Computed values

compound & case & functional & remark & average out-of-plane polar cation–anion displacement in the bulk [Å] \\
\hline
shorted MIM capacitor with a wurtzite Al$_{0.67}$Sc$_{0.33}$N(0001) dielectric and Pt(111) electrodes & 8 cation planes, zigzag-chain alloy, strained fcc platinum electrodes, atomically sharp interfaces, single domain, Mo interlayer substituting the first metal plane of the top electrode, polarization pointing toward the top electrode & r²SCAN+rVV10 & not checked against measurements & 0.50 \\
shorted MIM capacitor with a wurtzite AlN(0001) dielectric and Cr(111) electrodes & 8 cation layers, mismatch taken up by straining the bcc Cr, abrupt interfaces, no domain walls & r²SCAN+rVV10 & not checked against measurements & 0.59 \\